H/Si(100)-(2×1) (1 H per dimer atom, then H → F at 3.4 nm⁻²), recoil ejection of F from the surface, kick along the outward normal to the F atom, which has 1 F-Si bond to the surface and is outermost, 1.18 nm² cell at 0 K; r2SCAN molecular dynamics (remark: this method missed its lab check on differences between elements' cohesive energies; from the kinematics of one elastic head-on hit from behind, so not a sputtering threshold); minimum He ion energy to give the threshold recoil: 11.7 eV; minimum Ne ion energy to give the threshold recoil: 6.71 eV; minimum Ar ion energy to give the threshold recoil: 7.68 eV; minimum Kr ion energy to give the threshold recoil: 11.1 eV; minimum Xe ion energy to give the threshold recoil: 15.2 eV; minimum electron energy to give the threshold recoil: 55.1 keV
InGaZnO4 (R3m) with B on 25% of the In sites (3.1×10²¹ cm⁻³), crystal with Ga and Zn in separate layers, periodic array of neutral dopants, at the undoped r2SCAN lattice, site symmetry m; r2SCAN (remark: not checked against measurements; the host is distorted throughout the cell); lattice strain along c if the cell were freed: 0.491 %; lattice strain perpendicular to c if the cell were freed: -0.366 %; linear lattice strain per dopant density: -0.26 Å³; calculated change in the band gap from the dopants' lattice strain alone: -0.005 eV
reaction MoH2Cp2(g) + 20 H2O(g) → Mo(s) + 10 CO2(g) + 26 H2(g); r2SCAN+rVV10//rev-vdW-DF2 (remark: this method missed its lab check, putting depositions too far uphill); electronic reaction energy: 10.07 eV; reaction free energy with each gas at 1 bar (200 °C): -1.89 eV; reaction free energy with each gas at 1 bar (300 °C): -3.47 eV; reaction free energy with each gas at 1 bar (400 °C): -5.13 eV
amorphous In-Ga-Zn oxide (In:Ga:Zn = 1:4:1), Ga atom (bonded to 4 O at 1.81 to 1.94 Å), defect-free, quenched sample 2; r2SCAN with semicore states (remark: such values missed their lab check; a learned potential made the glass); quadrupole coupling C_Q of ⁷¹Ga: -29.6 MHz
amorphous SiO2 with 4.1 OH per nm², reaction O-Si(OEt)3* + H2O → O-Si(OH)(OEt)2* + EtOH (co-reactant's ligand exchange; following O-H* + Si(OEt)4 → O-Si(OEt)3* + EtOH; the grafted Si is bonded to one O of the surface), 1.45 nm² cell; HSE06-D3(BJ)//r2SCAN+rVV10 (remark: not checked against measurements; one patch of a glass that a learned potential made); adsorption energy before reaction (negative if bound): -0.47 eV; reaction energy (from the separated reactants to the separated products): 0.23 eV; reaction energy (from the separated reactants to the separated products, at the best site found): 0.09 eV; reaction energy (from the separated reactants to the adsorbed products, before desorption): -0.03 eV; desorption energy of the gaseous product: 0.26 eV
amorphous 2:2:1 indium-gallium-zinc oxide, O atom (bonded to 2 In and 2 Ga; to 2 In and 1 Ga without the defect; 3.34 Å from the defect) at interstitial H (charge -1; as a hydroxyl; nearest metals Ga at 2.7 Å, In at 2.7 Å, In at 2.8 Å, In at 2.9 Å and In at 3.1 Å); LAK on r2SCAN geometries (remark: such values missed their lab check; a learned potential made the glass; metals trap two of the electrons, and in HSE06 such forms are almost never as stable as charge +1); quadrupole coupling C_Q of ¹⁷O: 3.35 MHz
InAs (F-43m) with Si on 3.12% of the As sites (5.6×10²⁰ cm⁻³), periodic array of neutral dopants, at the undoped r2SCAN+rVV10 lattice; r2SCAN (remark: the same calculation in HSE06 missed its lab check); change from spin-orbit coupling in the optical effective mass (undoped host with as many holes in rigid bands): 24 %
unsupported (110) nanosheet comprising 8 cationic layers of t-Hf₀.₅Zr₀.₅O₂ (P42/nmc), indexed on a 3.6 × 3.6 × 5.2 Å cell, Hf and Zr in alternate planes, with 2 × (O replaced by 2 F) on each face per 26 Å² cell; r2SCAN+rVV10 (remark: not checked against measurements; it may have no barrier to the lower form; only metastable); effective coordination number in cation layer 7 (counted from the face with the higher vacuum level): 6.6; effective coordination number in cation layer 8 (counted from the face with the higher vacuum level): 6.9